Simulation summary

Co2FeTb2 (space group Cmce) by r²SCAN → incompressibility 88 GPa
Ga4CdAs4S (space group R3m) by r2SCAN+rVV10 → hole effective mass in the heaviest direction 6.44 m0, splitting between the top two valence bands at the VBM 0.00 eV, minimum energy spacing between the highest and second-highest valence bands near the band edge 0.00 eV, energy separation between the VBM and the opposite-spin valence band edge 0.00 eV
HfCa6O8 (space group Fm-3m) by r²SCAN → formation energy per atom -3.35 eV per atom
Na2BeSnS4 (space group I-4), (301) surface by r²SCAN → surface formation energy 0.42 J/m²